Task: estimate the harmonic transition-state theory on r²SCAN+rVV10//rev-vdW-DF2 result for the reaction Ru(PhEt)(chd)* → Ru(chd)* + PhEt* on Ru(0001) (PhEt: ethylbenzene, chd: 1,3-cyclohexadiene) (remark: the same calculation in rev-vdW-DF2 missed its lab check on barriers; the path may rise further; only an estimate, as no saddle converged).
Answer: log10 of the forward rate constant in s⁻¹ (200 °C) -0.6, log10 of the forward rate constant in s⁻¹ (300 °C) 1.9, log10 of the forward rate constant in s⁻¹ (400 °C) 3.7, log10 of the backward rate constant in s⁻¹ (300 °C, per site at unit coverages) -21.9 and log10 of the reaction probability per collision from the gas (300 °C) 0.0

Q: What does harmonic transition-state theory on r²SCAN+rVV10//rev-vdW-DF2 give for CH2CCHC* → CHCCHC* + H* on Co(0001) (remark: the same calculation in rev-vdW-DF2 missed its lab check on barriers)?
A: The log10 of the forward rate constant in s⁻¹ (200 °C) is 11.1, the log10 of the forward rate constant in s⁻¹ (300 °C) is 11.4, the log10 of the forward rate constant in s⁻¹ (400 °C) is 11.7 and the log10 of the backward rate constant in s⁻¹ (300 °C, per site at unit coverages) is 5.1.

Q: What does harmonic transition-state theory on optB88-vdW//rev-vdW-DF2 give for CCCC* → 2 C2* on the Ru/Si-terminated (110) surface of CsCl-type RuSi (remark: the same calculation in rev-vdW-DF2 missed its lab check on barriers; the surface itself rearranges)?
A: The log10 of the forward rate constant in s⁻¹ (200 °C) is 1.3, the log10 of the forward rate constant in s⁻¹ (300 °C) is 3.3 and the log10 of the forward rate constant in s⁻¹ (400 °C) is 4.8.

Task: estimate the harmonic transition-state theory on RPBE//rev-vdW-DF2 result for cyclo[C(CH3)(O)CHCHCHCHCH]_ad → CH3C(O)CHCHCHCHCH_ad on the (110) surface of Mo.
Answer: log10 of the forward rate constant in s⁻¹ (200 °C) 7.9, log10 of the forward rate constant in s⁻¹ (300 °C) 8.8, log10 of the forward rate constant in s⁻¹ (400 °C) 9.4 and log10 of the backward rate constant in s⁻¹ (300 °C) 4.1

Q: What does harmonic transition-state theory on r²SCAN+rVV10//rev-vdW-DF2 give for the formation of CNH* and H* from adsorbed CNH2 on (010)-oriented ScSi with Sc/Si surface termination (Miller indices for c < a < b) (remark: the same calculation in rev-vdW-DF2 missed its lab check on barriers; the program warned about an electronic state)?
A: The log10 of the forward rate constant in s⁻¹ (200 °C) is 5.3, the log10 of the forward rate constant in s⁻¹ (300 °C) is 6.8 and the log10 of the forward rate constant in s⁻¹ (400 °C) is 7.9.

Task: estimate the harmonic transition-state theory on RPBE//rev-vdW-DF2 result for the reaction CH2NC(CH3)NCH* → CHNC(CH3)NCH* + H* on Al/Co-terminated CoAl(110).
Answer: log10 of the forward rate constant in s⁻¹ (200 °C) 10.6, log10 of the forward rate constant in s⁻¹ (300 °C) 11.1, log10 of the forward rate constant in s⁻¹ (400 °C) 11.4 and log10 of the backward rate constant in s⁻¹ (300 °C, per site at unit coverages) 7.2

Q: What does harmonic transition-state theory on optB88-vdW//rev-vdW-DF2 give for the reaction Ni(CH2CHCH2)(Cp)* → Ni(CH2CHCH)(Cp)* + H* on Ni/Si-terminated NiSi(111) precovered with 2.6 Si per nm² (1.16 nm² of surface per periodic cell) (remark: the same calculation in rev-vdW-DF2 missed its lab check on clean surfaces' barriers; may be too fast, as any rise to the separated fragments isn't counted)?
A: The log10 of the forward rate constant in s⁻¹ (200 °C) is 3.6, the log10 of the forward rate constant in s⁻¹ (300 °C) is 5.3, the log10 of the forward rate constant in s⁻¹ (400 °C) is 6.5 and the log10 of the reaction probability per collision from the gas (300 °C) is 0.0.

Task: estimate the harmonic transition-state theory on rev-vdW-DF2 result for AlH2(CH2CHCH2)* → AlH2* + CH2CHCH2* on Al/Ir-terminated IrAl(110) (remark: this method missed its lab check on barriers; a bond is so stretched that an adsorbate may be little more than its pieces; the barrier may be far too high, as the path may not begin at the reactant's lowest pose; an earlier saddle may be higher).
Answer: log10 of the forward rate constant in s⁻¹ (200 °C) -2.8, log10 of the forward rate constant in s⁻¹ (300 °C) -0.4, log10 of the forward rate constant in s⁻¹ (400 °C) 1.3 and log10 of the backward rate constant in s⁻¹ (300 °C, per site at unit coverages) -2.6